Computed values

Crystal, Case, Method, Remark, Result
amorphous In-Ga-Zn oxide (In:Ga:Zn = 2:3:1), "Zn atom (bonded to 4 O; 3.22 Å from the defect) at an O vacancy (charge 0; the missing O was bonded to 2 Ga and 1 Zn; nearest metals Ga at 1.5 Å, Zn at 1.8 Å, In at 2.5 Å, Ga at 3.0 Å and Zn at 3.2 Å)", LAK on r2SCAN geometries, such values missed their lab check; a learned potential made the glass, nuclear quadrupole coupling constant C_Q of ⁶⁷Zn -29.7 MHz
reaction Hf(MeCp)2N* → Hf(MeCp)2* + N* on Hf/N-terminated HfN(100), -, r2SCAN+rVV10//rev-vdW-DF2, "the same calculation in rev-vdW-DF2 missed its lab check; an adsorbate's ring lies on the surface, and has nearly left its metal; the barrier may be far too high, as the path may not begin at the reactant's lowest pose", "E_TS − E_IS, with the adsorbed reactant as initial state 2.86 eV"